First-principles data

LiB<sub>6</sub>C [#38], V<sub>B</sub><sup>×</sup>, μ_B at the B-rich limit | r²SCAN | formation energy: 4.70 eV
BaGa<sub>2</sub>As<sub>2</sub> [#14], V<sub>Ga</sub><sup>×</sup>, μ_Ga at the Ga-rich limit | r2SCAN+rVV10 | formation energy: 2.41 eV
K<sub>6</sub>MnF<sub>8</sub> [#225], V<sub>Mn</sub><sup>×</sup>, μ_Mn at the Mn-rich limit | r2SCAN+U | formation energy: 4.70 eV
Bi<sub>2</sub>MgHfO<sub>6</sub> [#146], V<sub>O</sub><sup>×</sup>, μ_O at the O-rich limit | r²SCAN | formation energy: 4.70 eV
chalcopyrite CuInTe<sub>2</sub>, V<sub>Cu</sub><sup>×</sup>, μ_Cu at the Cu-rich limit | r2SCAN+rVV10 | formation energy: 0.13 eV
BaSn3O4 [P-62c], neutral Sn vacancy, Sn-rich | r²SCAN | formation energy: 3.72 eV
LaAg<sub>2</sub>Zn<sub>3</sub> [#191], V<sub>La</sub><sup>×</sup>, μ_La at the La-rich limit | r²SCAN | formation energy: 2.84 eV
LaBiS<sub>3</sub> [#62], V<sub>S</sub><sup>×</sup>, μ_S at the S-rich limit | r2SCAN+rVV10 | formation energy: 2.61 eV
Ta<sub>6</sub>Nb<sub>3</sub>Te<sub>2</sub>S<sub>3</sub> [#11], V<sub>S</sub><sup>×</sup>, μ_S at the S-rich limit | r²SCAN | formation energy: 2.99 eV
KSnO(AsO<sub>4</sub>) [#33], V<sub>O</sub><sup>×</sup>, μ_O at the O-rich limit | HSE | formation energy: 2.58 eV
Ag<sub>2</sub>In<sub>2</sub>TeS<sub>3</sub> [#5], V<sub>Ag</sub><sup>×</sup>, μ_Ag at the Ag-rich limit | r2SCAN+rVV10 | formation energy: 0.81 eV
Cs2Pd3S4 [Fmmm], neutral S vacancy, S-rich | r²SCAN | formation energy: 2.28 eV
MgZrN<sub>2</sub> [#156], V<sub>N</sub><sup>×</sup>, μ_N at the N-rich limit | r²SCAN | formation energy: 4.11 eV
AgHg<sub>2</sub>InTe<sub>4</sub> [#121], V<sub>Hg</sub><sup>×</sup>, μ_Hg at the Hg-rich limit | r2SCAN+rVV10 | formation energy: 0.95 eV
Ag<sub>2</sub>PbS<sub>3</sub> [#36], V<sub>Ag</sub><sup>×</sup>, μ_Ag at the Ag-rich limit | r²SCAN | formation energy: 0.72 eV
cubic perovskite CsHgF<sub>3</sub>, V<sub>F</sub><sup>×</sup>, μ_F at the F-rich limit | r2SCAN+rVV10 | formation energy: 3.45 eV